First-principles data

amorphous In2O3, O atom (neighbours In at 2.07 Å (which has 4 O), In at 2.13 Å (5 O), In at 2.16 Å (5 O); 2.73 Å from the defect) at an O vacancy holding two H (charge 0; as two H on metals; the missing O was bonded to 4 In; nearest metals In at 2.0 Å, In at 2.1 Å, In at 2.9 Å, In at 3.2 Å and In at 3.6 Å) / HSE06 on r²SCAN geometries (remark: such values missed their lab check; a learned potential made the glass; the structure isn't a minimum in HSE06) / ¹⁷O quadrupolar coupling constant C_Q 5.79 MHz / asymmetry parameter of the nuclear quadrupole interaction 0.39
gaseous Pt(O2CH)2, name: bis(formato)platinum / binary-encounter-Bethe (BEB) theory on Hartree-Fock orbitals with an ωB97M-V threshold (remark: not checked against measurements; Hartree-Fock's electronic state may differ from DFT's) / total ionization cross section at an incident electron energy of 10 eV 0.0392 Å² / total ionization cross section at an incident electron energy of 12 eV 0.271 Å² / total ionization cross section at an incident electron energy of 15 eV 1.15 Å² / total ionization cross section at an incident electron energy of 20 eV 3.46 Å² / total ionization cross section at an incident electron energy of 30 eV 7.74 Å² / total ionization cross section at an incident electron energy of 50 eV 12.0 Å²
a-Ta2O5 (4.7 OH/nm²), reaction O-H* + Ru(EtCp)2 → O-Ru(EtCp)* + EtCpH (Ru(EtCp)2 = bis(ethylcyclopentadienyl)ruthenium) at a full inhibitor layer of butylphosphonic acid (bound by BuPO3H2 + OH* → PC4H10O3* + H2O; 4.7 per nm²), less one molecule per cell,, in-plane cell area 1.27 nm², pressure of the gas 10 Pa / transition-state theory on HSE06-D3(BJ)//r²SCAN+rVV10 (remark: not checked against measurements; from a constrained structure, not a true saddle; one patch of a glass that a learned potential made; the reference layer relaxed to a lower form; the slab has a lower form; with estimated vibrations) / log10[k(250 °C)/s⁻¹] for the adsorbed precursor state reacting -18.9
cubic aluminum antimonide (AlSb) [F-43m], Si incorporated on the Sb sublattice / DD-RSH-CAM (remark: this method missed its lab check) / highest thermodynamically stable charge state 0.00 e / minimum stable charge state -1 e
dissociative ionization of gaseous ScCl3(C2H4) by electron impact to give ScCl3 + C2H4⁺ + 2 e⁻ / CCSD(T)//ωB97X-D3(BJ) (remark: not checked against measurements) / thermochemical threshold E_th(0 K) 11.35 eV
bare Mo(110), reaction MoCp2H2 → C10H11Mo* + H* (by C-H scission; MoCp2H2 = bis(cyclopentadienyl)dihydridomolybdenum) at a full inhibitor layer of acetylacetone (enol) (bound by Hacac → C5H7O2* + ½ H2; 3.3 per nm²), 1.54 nm² cell, gas at 10 Pa / transition-state theory on r²SCAN+rVV10 (remark: not checked against measurements; a higher saddle may lie on the way; with estimated vibrations) / Arrhenius activation energy of the reaction from the adsorbed state at 250 °C 3.52 eV / log10 of the prefactor of the reaction from the adsorbed state in s⁻¹ at 250 °C 11.9 / log10[k(250 °C)/s⁻¹] for the adsorbed precursor state reacting -22.1 / log10 of the probability of reaction per gas-surface collision at 250 °C -34.3
a-SiO2 with a low mass density, one Kr atom, in the ring of 9 Si and 9 O forming one cell's limiting constriction, whose centre lies 2.76 Å from the nearest atom of the undistorted network, shortest contact 2.98 Å for Kr···O / r²SCAN+rVV10 (remark: not checked against measurements; the glass is a bond-switching model) / activation energy of permeability (peak of the lowest-barrier path across the glass, gas-phase reference) 0.07 eV / E_TS − E_min for diffusion (TS: highest point of the easiest path through the glass, min: lowest-energy site) 0.33 eV / zero-point vibrational energy correction to the permeation barrier height 0.01 eV
loss of one H atom from adsorbed CH3CH(CH2)CH3 to the Al/Co-terminated CoAl(110) surface, leaving CH3CH(CH)CH3* and H* / rev-vdW-DF2 (remark: this method missed its lab check) / energy barrier for the surface reaction from the adsorbed initial state 0.25 eV